Crystal  Space group  Theory  Current spin polarization P (majority minus minority) [%]  Minimum plasma frequency over all directions [eV]  Maximum plasma frequency over all directions [eV]  ρ × λ [10⁻¹⁶ Ω m²]  ρ0λ along the optimal transport axis [10⁻¹⁶ Ω m²]  ρλ along the worst axis [10⁻¹⁶ Ω m²]
WCoSi  Pnma  r2SCAN  0.00  1.94  2.19  25.7  24.0  29.8
BaAl4  I4/mmm  r2SCAN  0.00  2.25  4.43  26.6  20.7  62.7